First-principles data

Hf2Ag in I4/mmm, No. 139 | PBEsol with spin–orbit coupling | bulk resistivity at room temperature 21.0 μΩ-cm